First-principles data

According to HSE06, a N_i center in c-BAs (charge +1) (remark: from a small supercell, whose images affect the defect strongly) has a distance from N to B (the nearest B) of 1.38 Å and a distance from N to As (the 2 nearest As) of 1.85 Å.